First-principles data

## As4 In5 Sb1 [I4̄m2, no. 119]
B3LYP results
calculated band gap: 0.2 eV

## MgBeGe2As2P2 [C2]
PBEsol results
crystal density: 3.910 g/cm³
average nearest-neighbour interatomic distance: 2.292 Å
unit cell dimension a: 7.732 Å
unit cell dimension b: 10.94 Å
lattice parameter c: 5.467 Å
conventional unit cell angle β: 134.2 deg

## GeSnC3 [R-3m]
r²SCAN+rVV10 results
lowest q = 0 optical phonon frequency ν_opt (minus sign if imaginary): 40.66 1/cm

## Al2 N1 P1 [Pmn2₁, no. 31]
HSE06 results
calculated band gap: 1.1 eV

## Mg2 S1 Se4 Zn3 [R3m, no. 160]
r2SCAN results
crystal density: 4.200 g/cm³
average nearest-neighbour interatomic distance: 2.440 Å
unit cell dimension a: 4.044 Å
lattice parameter c: 49.63 Å
average distance from the Mg site to its 4 nearest neighbors: 2.511 Å

## Ba2 O5 Sb2 [P2₁/c, no. 14]
DD-PBE0+SOC results
calculated band gap: 3.2 eV

## BaZn2GeGa [I4mm]
vdW-DF3-opt2 results
formation enthalpy: -0.4 eV per atom

## Pt5 W1 [R32, no. 155]
vdW-DF-cx results
remark: doubtful: it includes the strain energy of another functional's geometry
formation enthalpy: -0.2 eV per atom

## Mg6TiO8 [Fm-3m]
r2SCAN results
calculated direct gap E_g,dir: 4.189 eV

## Cs2 Pd1 Se2 [Immm, no. 71]
PBEsol results
bulk modulus K: 29 GPa

## Hf1 Pd2 Ti1 W2 [Imm2, no. 44], uniaxial [010] strain of +2.25%
PBEsol results
calculated band gap: 0.0 eV

## Al1 S1 Se1 Sn1 [Ima2, no. 46]
MACE-MPA-0 (machine-learned potential) results
average volume per atom: 25 Å^3/atom